Computed values

At the DFT (r2SCAN) level, a (11-21)-oriented surface of hexagonal YCuAl (#189) shows a surface formation energy of 1.37 J m-2. According to r2SCAN+U, the (110) surface of Tl2Ba5Mn5(SO4)12 (P1) has a surface formation energy of 0.49 J m-2. According to DFT (r2SCAN), a (310)-oriented surface of orthorhombic Y3Pd5 (#63) has a surface formation energy of 1.36 J m-2. At the DFT (r2SCAN) level, a (111)-oriented surface of cubic FeCuAl2 (#225) shows a surface formation energy of 1.85 J m-2. At the DFT (r2SCAN) level, a (001)-oriented surface of tetragonal Co18Au20Ge3 (#139) shows a surface formation energy of 0.93 J m-2. At the r2SCAN+rVV10 level, a (001)-oriented surface of monoclinic HgNb7S16 (#13) shows a surface formation energy of 0.17 J m-2. According to r2SCAN+rVV10, the (001) surface of ZrOSe (P4/nmm) has a surface formation energy of 0.36 J m-2. At the r2SCAN+rVV10 level, the (20-3) surface of monoclinic MnSb2S4 (C2/m) (remark: may be polar) shows a surface formation energy of 0.42 J m-2. According to DFT (PBEsol), a (10-10)-oriented surface of hexagonal HfTiC (#194) has a surface formation energy of 2.18 J m-2. At the DFT (r2SCAN) level, a (0001)-oriented surface of trigonal NaZr6Co4As7 (#156) (no spin) shows a surface formation energy of 0.52 J m-2. At the r2SCAN+rVV10 level, a (0001)-oriented surface of rhombohedral HgAsP (#160) shows a surface formation energy of 0.22 J m-2. At the DFT-LDA level, a (001)-oriented surface of tetragonal LaSbTe (#129) shows a surface formation energy of 0.45 J m-2. According to DFT (r2SCAN), a (111)-oriented surface of orthorhombic LaOsIrB2 (#43) has a surface formation energy of 1.63 J m-2. At the r2SCAN+U+rVV10 level, a (001)-oriented surface of triclinic nickel nitrate (#2) shows a surface formation energy of 0.39 J m-2. According to r2SCAN+rVV10, the (101) surface of In4SbAsP2 (I-4) has a surface formation energy of 0.84 J m-2. At the r2SCAN+rVV10 level, a (0001)-oriented surface of trigonal Ca2SnTe3 (#164) (another cut) (remark: may be polar) shows a surface formation energy of 1.06 J m-2. At the DFT (r2SCAN) level, the (110) surface of Cu6ZnO8 (Fm-3m) shows a surface formation energy of 0.94 J m-2. At the r2SCAN+rVV10 level, a (112)-oriented surface of tetragonal CaLa2Sb2Te3 (#129) shows a surface formation energy of 0.62 J m-2. According to r2SCAN+U+rVV10, a (02-21)-oriented surface of rhombohedral Mn3AlI7 (#148) (remark: perhaps lowered by a distortion) has a surface formation energy of 0.16 J m-2. According to r2SCAN+rVV10, a (11-22)-oriented surface of trigonal Cu2HfI6 (#147) has a surface formation energy of 0.13 J m-2. According to r2SCAN+rVV10, a (201)-oriented surface of cubic Hg3In2Te2O12 (#201) (remark: may be polar) has a surface formation energy of 1.35 J m-2. At the DFT (r2SCAN) level, the (001) surface of TiTaBi (P4/nmm) shows a surface formation energy of 0.10 J m-2. According to r2SCAN+rVV10, a (001)-oriented surface of tetragonal HgZn2BeTe4 (#121) has a surface formation energy of 0.50 J m-2. According to DFT (r2SCAN), a (101)-oriented surface of orthorhombic zinc orthoborate (#58) has a surface formation energy of 0.87 J m-2.